DFT results

With r2SCAN-D4//PBE0-D3(BJ), we obtain for the gas-phase reaction AlH2Cl → AlH + HCl (remark: not checked against measurements; the saddle lies below the separated products) a one-step enthalpy of the transition state relative to the reactants at 298 K of 282.6 kJ/mol.

With CCSD(T)//PBE0-D3(BJ), we obtain for the gas-phase reaction Ti(iPr)4 → TiH(iPr)3 + propene (remark: not checked against measurements; the saddle lies below the separated products) a one-step enthalpy of the transition state relative to the reactants at 298 K of 112.6 kJ/mol.

With PBE0-D3(BJ), we obtain for the gas-phase reaction Y(NHMe)3 → YH(NHMe)2 + HN=CH2 (remark: not checked against measurements; the saddle lies below the separated products) a one-step enthalpy of the transition state relative to the reactants at 298 K of 125.4 kJ/mol and an entropy of activation at 298 K and 1 bar (one step) of -4 J/(mol K).

Calculations on the homogeneous gas-phase silylation step SiCl<sub>4</sub> + SiH<sub>4</sub> → SiH<sub>3</sub>SiCl<sub>3</sub> + HCl with r2SCAN-D4//ωB97X-D3(BJ) (remark: not checked against measurements) yield a H(TS) − H(separated reactants) at 298 K on the singlet (S = 0) surface of 244.3 kJ/mol.

With CCSD(T)//PBE0-D3(BJ), we obtain for the gas-phase reaction SiH3(iPr) → SiH2 + C3H8 (remark: the same calculation in ωB97M-V missed its lab check) a one-step enthalpy of the transition state relative to the reactants at 298 K of 277.0 kJ/mol.

With r2SCAN-D4//PBE0-D3(BJ), we obtain for the gas-phase reaction Zr(tBu)Cl3 → ZrHCl3 + Me2C=CH2 (remark: not checked against measurements; the saddle lies below the separated products) a one-step enthalpy of the transition state relative to the reactants at 298 K of 115.3 kJ/mol.

With ωB97M(2)//PBE0-D3(BJ), we obtain for the gas-phase reaction SeHBr → Se + HBr (remark: not checked against measurements; the products need a change of spin) a one-step enthalpy of the transition state relative to the reactants at 298 K of 216.0 kJ/mol.

With PBE0-D3(BJ), we obtain for the gas-phase reaction Zr(OMe)4 + HF → ZrF(OMe)3 + MeOH (remark: not checked against measurements; the reactants first form a complex; the barrier from the reactants' complex may be much higher) a one-step enthalpic barrier at 298 K, measured from the isolated reactants of -43.6 kJ/mol and an activation entropy ΔS‡ at 298 K and 1 bar, elementary step, referenced to the isolated reactants of -131 J/(mol K).